C8H14O6Se2 (P-1) / rVV10 / bulk modulus B0 18 GPa
V4FeIr5 (P4/mmm) / MACE-MPA-0 (machine-learned potential) / bulk modulus B0 255 GPa
Mg3MoN3 (Cmcm) / PET-OMAD-S (machine-learned potential) / bulk modulus B0 123 GPa
MgSnTe2 (P4/nmm) / DFT-PBEsol / bulk modulus B0 48 GPa
ordered Cd0.8Zn0.2S (I-4m2) / PET-MAD-S 1.6+D3(BJ) (machine-learned potential) / bulk modulus B0 65 GPa
PtPd4Cu3 (Pmmm) / PET-OMAD-S (machine-learned potential) / bulk modulus B0 187 GPa
CaLaGaGe (Amm2), lattice fixed to that of CaLaGaSi / DFT-r2SCAN / bulk modulus B0 59 GPa
IrCu5 (R32) / PET-OMat-S (machine-learned potential) / bulk modulus B0 169 GPa
VMnAl2 (P4/mmm) / DFT-r2SCAN (remark: doubtful) / bulk modulus B0 126 GPa
Hf2SnGeO8 (Cmmm), on the lattice of Hf2TiGeO8 / DFT-PBEsol / bulk modulus B0 262 GPa
TiCoBi (F-43m) / DFT (LDA) / bulk modulus B0 150 GPa
RhIn2 (Fm-3m) / PET-OMat-S (machine-learned potential) / bulk modulus B0 91 GPa
Fe2Co3PdNi2 (Cmmm) / DFT-PBEsol / bulk modulus B0 223 GPa
Ta2Nb3Pd (Cmmm) / MACE-MPA-0 (machine-learned potential) / bulk modulus B0 189 GPa
Co7Ni2 (P-31m) / DFT-PBEsol / bulk modulus B0 241 GPa
Mg5Ag6Ga (Immm) / DFT-r2SCAN / bulk modulus B0 74 GPa